Relaxed structures from a DFT study of the etch step Br2(g) → Br (on 1 As) + Br (on 1 In) (Br2 breaking its Br-Br bond) on bare InAs(110)

They can include metastable forms, forms that only their symmetry keeps from distorting, and reference structures, such as a clean host or a free molecule. Many lattices were held, and may come from another functional. Learned potentials proposed many of the starting structures, and made any amorphous part.

A slab (30 As, 2 Br and 30 In atoms), relaxed in r2SCAN+rVV10 with the first 24 atoms held:
62
Lattice="12.9027 0 0 0 12.1648 0 0 0 27.5" pbc="T T F"
As 2.15 1.718 6.001
As 6.451 1.719 6
As 10.752 1.718 6.001
As 2.151 7.801 6
As 6.451 7.801 6
As 10.752 7.801 6
In 0 0.429 6.723
In 4.301 0.43 6.723
In 8.601 0.43 6.723
In 0 6.512 6.723
In 4.301 6.512 6.723
In 8.602 6.512 6.723
In 2.15 3.001 8.326
In 6.451 3 8.326
In 10.753 3.001 8.326
In 2.151 9.083 8.326
In 6.451 9.083 8.326
In 10.752 9.083 8.326
As 0 4.536 8.421
As 4.301 4.535 8.42
As 8.602 4.535 8.42
As 0 10.617 8.421
As 4.301 10.618 8.421
As 8.602 10.618 8.421
As 2.155 1.533 10.545
As 10.773 1.511 10.541
In 8.621 6.083 10.549
As 6.449 7.601 10.522
As 6.448 1.542 10.571
In 4.271 6.094 10.55
In 12.894 6.096 10.559
As 2.138 7.658 10.593
As 10.75 7.655 10.582
In 0.02 12.126 10.593
In 4.302 12.142 10.599
In 8.605 12.152 10.585
As 8.588 4.425 12.611
In 6.411 9.197 12.623
As 4.306 4.515 12.67
As 12.895 4.525 12.668
In 10.773 2.936 12.778
In 2.141 2.968 12.778
In 2.194 9.127 12.838
In 10.77 9.109 12.824
As 0.019 10.645 12.792
As 8.609 10.634 12.759
As 4.291 10.716 12.802
In 6.405 2.894 12.877
In 8.937 6.301 14.321
In 4.02 6.38 14.439
In 0.027 6.465 14.393
In 8.549 0.438 14.496
In 0.029 0.496 14.491
As 6.515 7.393 14.63
In 4.223 0.247 14.888
As 10.726 1.737 15.14
As 2.133 1.854 15.126
As 6.413 1.721 15.213
As 10.813 7.804 15.177
As 2.085 7.851 15.221
Br 6.829 8.889 16.416
Br 3.725 10.872 16.861

A slab (30 As, 2 Br and 30 In atoms), relaxed in r2SCAN+rVV10 with the first 24 atoms held:
62
Lattice="12.9027 0 0 0 12.1648 0 0 0 27.5" pbc="T T F"
As 2.15 1.718 6.001
As 6.451 1.719 6
As 10.752 1.718 6.001
As 2.151 7.801 6
As 6.451 7.801 6
As 10.752 7.801 6
In 0 0.429 6.723
In 4.301 0.43 6.723
In 8.601 0.43 6.723
In 0 6.512 6.723
In 4.301 6.512 6.723
In 8.602 6.512 6.723
In 2.15 3.001 8.326
In 6.451 3 8.326
In 10.753 3.001 8.326
In 2.151 9.083 8.326
In 6.451 9.083 8.326
In 10.752 9.083 8.326
As 0 4.536 8.421
As 4.301 4.535 8.42
As 8.602 4.535 8.42
As 0 10.617 8.421
As 4.301 10.618 8.421
As 8.602 10.618 8.421
As 6.451 1.504 10.527
As 10.756 1.542 10.563
As 2.144 1.556 10.568
In 4.304 6.089 10.568
In 8.589 6.072 10.576
In 12.895 6.091 10.564
As 2.149 7.64 10.569
As 6.452 7.647 10.58
As 10.739 7.638 10.573
In 8.621 12.14 10.581
In 0.003 12.153 10.573
In 4.277 12.154 10.557
In 6.401 2.989 12.703
As 8.587 4.491 12.715
As 12.896 4.549 12.703
As 4.283 4.555 12.729
As 0.011 10.621 12.726
As 4.313 10.635 12.695
As 8.605 10.635 12.748
In 2.136 3.015 12.802
In 10.767 2.993 12.8
In 2.164 9.087 12.816
In 6.457 9.086 12.839
In 10.757 9.088 12.821
In 0.028 0.434 14.424
In 4.245 0.413 14.429
In 8.648 0.478 14.417
In 0.006 6.522 14.408
In 4.315 6.538 14.446
In 8.595 6.493 14.386
As 2.148 1.773 15.147
As 6.49 1.792 15.142
As 2.15 7.816 15.149
As 10.743 7.781 15.131
As 10.797 1.748 15.152
As 6.481 7.804 15.159
Br 5.67 11.58 16.56
Br 4.806 9.71 18

A slab (30 As, 2 Br and 30 In atoms), relaxed in r2SCAN+rVV10 with the first 24 atoms held:
62
Lattice="12.9027 0 0 0 12.1648 0 0 0 27.5" pbc="T T F"
As 2.15 1.718 6.001
As 6.451 1.719 6
As 10.752 1.718 6.001
As 2.151 7.801 6
As 6.451 7.801 6
As 10.752 7.801 6
In 0 0.429 6.723
In 4.301 0.43 6.723
In 8.601 0.43 6.723
In 0 6.512 6.723
In 4.301 6.512 6.723
In 8.602 6.512 6.723
In 2.15 3.001 8.326
In 6.451 3 8.326
In 10.753 3.001 8.326
In 2.151 9.083 8.326
In 6.451 9.083 8.326
In 10.752 9.083 8.326
As 0 4.536 8.421
As 4.301 4.535 8.42
As 8.602 4.535 8.42
As 0 10.617 8.421
As 4.301 10.618 8.421
As 8.602 10.618 8.421
As 6.454 1.519 10.52
As 2.131 7.594 10.54
As 10.748 7.616 10.544
In 0.006 0.011 10.557
In 4.284 0 10.55
In 8.63 0.011 10.55
As 2.152 1.569 10.581
As 10.765 1.574 10.592
In 12.883 6.045 10.592
In 4.3 6.072 10.582
In 8.603 6.057 10.601
As 6.457 7.625 10.572
In 6.489 3.112 12.622
As 4.325 10.511 12.617
As 0.016 10.605 12.666
As 8.601 10.599 12.67
In 2.132 3.027 12.821
In 10.713 3.041 12.837
As 4.294 4.551 12.755
As 8.614 4.628 12.803
As 12.885 4.563 12.79
In 2.14 9.018 12.779
In 10.767 9.052 12.776
In 6.507 8.975 12.879
In 3.964 0.222 14.326
In 8.879 0.305 14.437
In 12.875 0.379 14.391
In 4.365 6.515 14.496
In 12.882 6.578 14.492
As 6.387 1.319 14.639
In 8.696 6.326 14.883
As 2.189 7.815 15.139
As 10.779 7.941 15.121
As 2.086 1.724 15.175
As 10.82 1.77 15.22
As 6.502 7.797 15.215
Br 6.109 2.852 16.401
Br 9.239 4.792 16.853
